Calculated properties

LC-ωPBE-D3(BJ)/SMD//B3LYP-D4 run on oxalic-acid wet-etch step cleaving the Ta-O bond of TaO(OH)2-OTaO(OH)2, a cluster representing Ta2O5, in water, 3 further explicit waters, etchant at 1 mol/L, a path on which the metal first binds the new group (remark: this method missed its lab check; the change with temperature is unreliable; the metal has fewer neighbors than in many solids, so may react far more easily than its film; the metal may hold too few waters; ωB97M-V's barriers on metals are below measured ones; forms with a further bridge, which can be much lower, were left out) finished: common logarithm of the transition-state theory (TST) rate per bond per second in 1 molar etchant at 80 °C = 3.1
LC-ωPBE-D3(BJ)/SMD//B3LYP-D4 run on oxidation of the Si–C bond in Si(OSiH3)2(OH)-CH3 (a cluster model of a low-k organosilicate dielectric) by aqueous H2O2, 3 further explicit waters, etchant at 1 mol/L, multistep oxidation (remark: this method missed its lab check; the change with temperature is unreliable) finished: common logarithm of the transition-state theory (TST) rate per bond per second in 1 molar etchant at 80 °C = -18.5